Simulation summary

According to harmonic transition-state theory on RPBE//rev-vdW-DF2, CHNH2* → CHNH* + H* on the N-terminated ε-TaN(10-11) surface has a log10 of the forward rate constant in s⁻¹ at 200 °C of 4.6, a log10 of the forward rate constant in s⁻¹ at 300 °C of 6.0, a log10 of the forward rate constant in s⁻¹ at 400 °C of 7.0 and a 300 °C reverse rate constant per site at unit coverages, log10(k/s⁻¹) of -4.5. According to harmonic transition-state theory on r2SCAN+rVV10//rev-vdW-DF2, the reaction Al(N(CH3)2)2I* → Al(N(CH3)2)2* + I* on Al-terminated Al3Ta(110) (remark: the same calculation in rev-vdW-DF2 missed its lab check on barriers) has a log10 of the forward rate constant in s⁻¹ at 200 °C of 7.4, a log10 of the forward rate constant in s⁻¹ at 300 °C of 8.3, a log10 of the forward rate constant in s⁻¹ at 400 °C of 9.0, a 300 °C reverse rate constant per site at unit coverages, log10(k/s⁻¹) of 12.0 and a reactive sticking coefficient at 300 °C (log10) of 0.0. At the harmonic transition-state theory on rev-vdW-DF2 level, the formation of RuCl(CO)3* and SiH3Cl* from RuCl2(CO)3* and SiH3* on the Ru/Si-terminated (110) facet of CsCl-structured RuSi (remark: this method missed its lab check on barriers; a lower path, on which other bonds change too, may exist; a much lower path may exist) shows a log10 of the forward reaction rate per site in s⁻¹ at unit coverages and 200 °C of -3.9, a log10 of the forward reaction rate per site in s⁻¹ at unit coverages and 300 °C of -1.0, a log10 of the forward reaction rate per site in s⁻¹ at unit coverages and 400 °C of 1.0 and a 300 °C reverse rate constant per site at unit coverages, log10(k/s⁻¹) of -5.3. According to harmonic transition-state theory on RPBE//rev-vdW-DF2, the reaction Sc(cyclo[CCHCHCHCH])* → Sc* + cyclo[CCHCHCHCH]* on Al/Sc-terminated Al3Sc(111) precovered with 13.8 Al per nm² (1.16 nm² cell) (remark: the surface itself rearranges; DFT didn't follow the whole path) has a log10 of the forward rate constant in s⁻¹ at 200 °C of -15.4, a log10 of the forward rate constant in s⁻¹ at 300 °C of -10.5 and a log10 of the forward rate constant in s⁻¹ at 400 °C of -7.0. According to harmonic transition-state theory on optB88-vdW//rev-vdW-DF2, SiH2Cl2* → SiHCl2* + H* on Mo(110) (remark: the same calculation in rev-vdW-DF2 missed its lab check on barriers; it probably has a faster way to split; further bonds break past the saddle) has a log10 of the forward rate constant in s⁻¹ at 200 °C of 12.9, a log10 of the forward rate constant in s⁻¹ at 300 °C of 12.9, a log10 of the forward rate constant in s⁻¹ at 400 °C of 13.0, a 300 °C reverse rate constant per site at unit coverages, log10(k/s⁻¹) of 10.1 and a reactive sticking coefficient at 300 °C (log10) of 0.0. At the harmonic transition-state theory on rev-vdW-DF2 level, Ir(CH2CHCH2)(CO)3* → Ir(CH2CCH2)(CO)3* + H* on Ir(211) (remark: this method missed its lab check on barriers; it probably has a faster way to split) shows a log10 of the forward rate constant in s⁻¹ at 200 °C of 13.0, a log10 of the forward rate constant in s⁻¹ at 300 °C of 13.1, a log10 of the forward rate constant in s⁻¹ at 400 °C of 13.1, a 300 °C reverse rate constant per site at unit coverages, log10(k/s⁻¹) of 2.2 and a reactive sticking coefficient at 300 °C (log10) of 0.0. At the harmonic transition-state theory on rev-vdW-DF2 level, the reaction NH3* → NH2* + H* on Ru(0001) precovered with 1.3 chd per nm² (1.59 nm² cell, chd: 1,3-cyclohexadiene) (remark: this method missed its lab check on clean surfaces' barriers; the search may have missed a lower arrangement of the layer) shows a log10 of the forward rate constant in s⁻¹ at 200 °C of 2.6, a log10 of the forward rate constant in s⁻¹ at 300 °C of 4.4, a log10 of the forward rate constant in s⁻¹ at 400 °C of 5.7 and a 300 °C reverse rate constant per site at unit coverages, log10(k/s⁻¹) of 2.1. At the harmonic transition-state theory on rev-vdW-DF2 level, the surface dissociation step IrCl(CO)2* + * → Ir(CO)2* + Cl* on Al/Ir-terminated IrAl(110) (remark: this method missed its lab check on barriers) shows a log10 of the forward rate constant in s⁻¹ at 200 °C of 8.7, a log10 of the forward rate constant in s⁻¹ at 300 °C of 9.3, a log10 of the forward rate constant in s⁻¹ at 400 °C of 9.7 and a 300 °C reverse rate constant per site at unit coverages, log10(k/s⁻¹) of 5.2. At the harmonic transition-state theory on optB88-vdW//rev-vdW-DF2 level, PH2* → PH* + H* on Co(0001) (remark: the same calculation in rev-vdW-DF2 missed its lab check on barriers; the saddle is mainly another motion than the bond's breaking) shows a log10 of the forward rate constant in s⁻¹ at 200 °C of 11.1, a log10 of the forward rate constant in s⁻¹ at 300 °C of 11.4, a log10 of the forward rate constant in s⁻¹ at 400 °C of 11.6 and a 300 °C reverse rate constant per site at unit coverages, log10(k/s⁻¹) of 7.6. At the harmonic transition-state theory on optB88-vdW//rev-vdW-DF2 level, the reaction C2H4* → 2 CH2* on Si-terminated Mo3Si(110) (remark: the same calculation in rev-vdW-DF2 missed its lab check on barriers) shows a log10 of the forward rate constant in s⁻¹ at 200 °C of 3.3, a log10 of the forward rate constant in s⁻¹ at 300 °C of 5.0, a log10 of the forward rate constant in s⁻¹ at 400 °C of 6.2, a 300 °C reverse rate constant per site at unit coverages, log10(k/s⁻¹) of 6.2 and a reactive sticking coefficient at 300 °C (log10) of -5.4. At the harmonic transition-state theory on optB88-vdW//rev-vdW-DF2 level, the reaction iPr-dad* → CH3CH(CH3)NCHCNCH(CH3)CH3* + H* on Si-terminated CoSi2(111) (iPr-dad: 1,4-diisopropyl-1,4-diazabutadiene) (remark: the same calculation in rev-vdW-DF2 missed its lab check on barriers; the barrier may be too low, as DFT didn't follow the whole path) shows a log10 of the forward rate constant in s⁻¹ at 200 °C of 9.1, a log10 of the forward rate constant in s⁻¹ at 300 °C of 10.0, a log10 of the forward rate constant in s⁻¹ at 400 °C of 10.6, a 300 °C reverse rate constant per site at unit coverages, log10(k/s⁻¹) of 7.0 and a reactive sticking coefficient at 300 °C (log10) of 0.0. According to harmonic transition-state theory on rev-vdW-DF2, the surface dissociation step AlH2I* + * → AlH2* + I* on Al/Ni-terminated NiAl(110) (remark: this method missed its lab check on barriers) has a log10 of the forward rate constant in s⁻¹ at 200 °C of 12.3, a log10 of the forward rate constant in s⁻¹ at 300 °C of 12.4, a log10 of the forward rate constant in s⁻¹ at 400 °C of 12.5, a 300 °C reverse rate constant per site at unit coverages, log10(k/s⁻¹) of 10.7 and a reactive sticking coefficient at 300 °C (log10) of 0.0. According to harmonic transition-state theory on r2SCAN+rVV10//rev-vdW-DF2, the reaction Ti(N(CH3)2)Cl* → TiCl* + N(CH3)2* on Al-terminated γ-TiAl(110) (remark: the same calculation in rev-vdW-DF2 missed its lab check on barriers; the energy of spin polarization is rev-vdW-DF2's; the slab's lower magnetic state isn't used) has a log10 of the forward rate constant in s⁻¹ at 200 °C of -0.6, a log10 of the forward rate constant in s⁻¹ at 300 °C of 1.7, a log10 of the forward rate constant in s⁻¹ at 400 °C of 3.2 and a 300 °C reverse rate constant per site at unit coverages, log10(k/s⁻¹) of 8.9. At the harmonic transition-state theory on optB88-vdW//rev-vdW-DF2 level, the reaction Mo(NH2)* → Mo* + NH2* on Mo/N-terminated β-Mo2N(001) (remark: the same calculation in rev-vdW-DF2 missed its lab check on barriers) shows a log10 of the forward rate constant in s⁻¹ at 200 °C of 5.0, a log10 of the forward rate constant in s⁻¹ at 300 °C of 6.4, a log10 of the forward rate constant in s⁻¹ at 400 °C of 7.3 and a 300 °C reverse rate constant per site at unit coverages, log10(k/s⁻¹) of 9.6. According to harmonic transition-state theory on RPBE//rev-vdW-DF2, the reaction Rh(acac)(cod)* → Rh(cod)* + acac* on Rh(211) (acac: acetylacetonate, cod: 1,5-cyclooctadiene) (remark: DFT didn't follow the whole path) has a log10 of the forward rate constant in s⁻¹ at 200 °C of 11.6, a log10 of the forward rate constant in s⁻¹ at 300 °C of 11.9, a log10 of the forward rate constant in s⁻¹ at 400 °C of 12.1, a 300 °C reverse rate constant per site at unit coverages, log10(k/s⁻¹) of -3.2 and a reactive sticking coefficient at 300 °C (log10) of -8.4. According to harmonic transition-state theory on optB88-vdW//rev-vdW-DF2, the reaction CH3NC(CH3)NCH* → CH3NC(CH3)NC* + H* on Ni(111) (remark: the same calculation in rev-vdW-DF2 missed its lab check on barriers) has a log10 of the forward rate constant in s⁻¹ at 200 °C of 9.0, a log10 of the forward rate constant in s⁻¹ at 300 °C of 9.8, a log10 of the forward rate constant in s⁻¹ at 400 °C of 10.3 and a 300 °C reverse rate constant per site at unit coverages, log10(k/s⁻¹) of 5.7. At the harmonic transition-state theory on RPBE//rev-vdW-DF2 level, the reaction SiH3N(C(CH3)(NCH3))(CH3)* → Me-amd* + SiH3* on Si-terminated NiSi2(111) (Me-amd: N,N'-dimethylacetamidinate) (remark: it probably has a faster way to split; the reactant is unbound in this method, so this means little) shows a log10 of the forward rate constant in s⁻¹ at 200 °C of 7.8, a log10 of the forward rate constant in s⁻¹ at 300 °C of 8.5 and a log10 of the forward rate constant in s⁻¹ at 400 °C of 9.1. At the harmonic transition-state theory on r2SCAN+rVV10//rev-vdW-DF2 level, the reaction Zn(C2H5)(hfac)* → Zn(hfac)* + C2H5* on Cu(111) (hfac: hexafluoroacetylacetonate) (remark: the same calculation in rev-vdW-DF2 missed its lab check on barriers) shows a log10 of the forward rate constant in s⁻¹ at 200 °C of 9.5, a log10 of the forward rate constant in s⁻¹ at 300 °C of 9.9, a log10 of the forward rate constant in s⁻¹ at 400 °C of 10.2, a 300 °C reverse rate constant per site at unit coverages, log10(k/s⁻¹) of 10.3 and a reactive sticking coefficient at 300 °C (log10) of 0.0. According to harmonic transition-state theory on rev-vdW-DF2, the breakup of the adsorbed rhodium complex Rh(cyclo[CCHCHCHCH])(C2H4)2 into surface-bound Rh(C2H4)2 and cyclo[CCHCHCHCH] fragments on RhAl(110) terminated by aluminum and rhodium (remark: this method missed its lab check on barriers) has a log10 of the forward rate constant in s⁻¹ at 200 °C of 8.2, a log10 of the forward rate constant in s⁻¹ at 300 °C of 9.0, a log10 of the forward rate constant in s⁻¹ at 400 °C of 9.7 and a 300 °C reverse rate constant per site at unit coverages, log10(k/s⁻¹) of 8.6. According to harmonic transition-state theory on rev-vdW-DF2, the reaction step from Al(CH3)2* and WOF4* to Al(CH3)2F* and WOF3* on the W(110) facet (remark: this method missed its lab check on barriers; only an estimate, as no saddle converged) has a log10 of the forward reaction rate per site in s⁻¹ at unit coverages and 200 °C of 12.7, a log10 of the forward reaction rate per site in s⁻¹ at unit coverages and 300 °C of 12.7 and a log10 of the forward reaction rate per site in s⁻¹ at unit coverages and 400 °C of 12.7. According to harmonic transition-state theory on rev-vdW-DF2, SiH3I_ads → SiH3_ads + I_ads on silicon-terminated TaSi2(10-12) (remark: this method missed its lab check on barriers; it probably has a faster way to split; the saddle is mainly another motion than the bond's breaking) has a log10 of the forward rate constant in s⁻¹ at 200 °C of 10.7, a log10 of the forward rate constant in s⁻¹ at 300 °C of 10.9, a log10 of the forward rate constant in s⁻¹ at 400 °C of 11.0 and a reactive sticking coefficient at 300 °C (log10) of -1.3. According to harmonic transition-state theory on rev-vdW-DF2, the CH3CH(CH2)NCHCNCCH2* → CH3CH(CH2)NCHCNC* + CH2* reaction on nickel-terminated δ-Ni2Si(100) (axes b < a < c) (remark: this method missed its lab check on barriers) has a log10 of the forward rate constant in s⁻¹ at 200 °C of -1.4, a log10 of the forward rate constant in s⁻¹ at 300 °C of 1.1, a log10 of the forward rate constant in s⁻¹ at 400 °C of 2.9 and a 300 °C reverse rate constant per site at unit coverages, log10(k/s⁻¹) of 4.2. According to harmonic transition-state theory on r2SCAN+rVV10//rev-vdW-DF2, the reaction HF* → F* + H* on Si/Ti-terminated C54-TiSi2(131) (axes a < b < c) (remark: the same calculation in rev-vdW-DF2 missed its lab check on barriers) has a log10 of the forward rate constant in s⁻¹ at 200 °C of 13.0, a log10 of the forward rate constant in s⁻¹ at 300 °C of 13.0, a log10 of the forward rate constant in s⁻¹ at 400 °C of 12.9, a 300 °C reverse rate constant per site at unit coverages, log10(k/s⁻¹) of 0.4 and a reactive sticking coefficient at 300 °C (log10) of 0.0. According to harmonic transition-state theory on optB88-vdW//rev-vdW-DF2, scission of chemisorbed Co(NO) into adsorbed Co and adsorbed NO on Al/Co-terminated CoAl(110) (remark: the same calculation in rev-vdW-DF2 missed its lab check on barriers; the saddle has no imaginary mode on a rigid slab; an earlier saddle may be higher) has a log10 of the forward rate constant in s⁻¹ at 200 °C of 9.1, a log10 of the forward rate constant in s⁻¹ at 300 °C of 9.6 and a log10 of the forward rate constant in s⁻¹ at 400 °C of 10.0.